Calculated properties

- cubic BiLa$_3$O$_6$ in I2$_1$3, no. 199: the study of doping limits (r²SCAN, against HSE06's band edges) p-type Fermi-level pinning energy above the valence-band maximum 0.72 eV, n-type Fermi-level limit below E$_C$ 2.06 eV
- triclinic In$_2$CuS$_3$I in P1, no. 1: the study of doping limits (r²SCAN, against HSE06's band edges) p-type Fermi-level pinning energy above the valence-band maximum 0.37 eV, n-type Fermi-level limit below E$_C$ 0.558 eV
- KCu3S2 in C2/m: the study of doping limits (r²SCAN+rVV10, against HSE06's band edges) p-type Fermi-level pinning energy above the valence-band maximum -0.70 eV, n-type Fermi-level limit below E$_C$ 0.97 eV
- trigonal ZnMgTeSe in P3m1, no. 156: the study of doping limits (r²SCAN+rVV10, against HSE06's band edges) p-type Fermi-level pinning energy above the valence-band maximum -0.42 eV, n-type Fermi-level limit below E$_C$ 0.34 eV
- monoclinic AlSrSiN$_3$ in Cc, no. 9: the study of doping limits (r²SCAN, against HSE06's band edges) p-type Fermi-level pinning energy above the valence-band maximum 0.79 eV, n-type Fermi-level limit below E$_C$ 1.52 eV, min(n-type doping limit below CBM, p-type doping limit above VBM) 0.79 eV
- rhombohedral CuLuO$_2$ in R-3m, no. 166: the study of doping limits (r²SCAN, against HSE06's band edges) p-type Fermi-level pinning energy above the valence-band maximum -0.19 eV
- orthorhombic Al$_5$O$_3$N$_3$ in Pmm2, no. 25: the study of doping limits (r²SCAN, against HSE06's band edges) p-type Fermi-level pinning energy above the valence-band maximum 1.90 eV
- cubic antiperovskite Na$_3$OCl: the study of doping limits (r²SCAN+rVV10, against HSE06's band edges) p-type Fermi-level pinning energy above the valence-band maximum 0.68 eV
- In2Se5 in C2/m: the study of doping limits (r²SCAN+rVV10, against HSE06's band edges) p-type Fermi-level pinning energy above the valence-band maximum 0.69 eV
- rhombohedral InScTe$_3$ in R3m, no. 160: the study of doping limits (r²SCAN+rVV10, against HSE06's band edges) p-type Fermi-level pinning energy above the valence-band maximum -0.27 eV, n-type Fermi-level limit below E$_C$ 0.264 eV
- β-Ga2O3 in C2/m: the study of doping limits (r²SCAN, against HSE06's band edges) p-type Fermi-level pinning energy above the valence-band maximum 0.93 eV, n-type Fermi-level limit below E$_C$ -0.83 eV
- monoclinic Cd$_2$Mg$_2$Te$_3$Se in Cm, no. 8: the study of doping limits (r²SCAN+rVV10, against HSE06's band edges) p-type Fermi-level pinning energy above the valence-band maximum -0.04 eV, n-type Fermi-level limit below E$_C$ -0.03 eV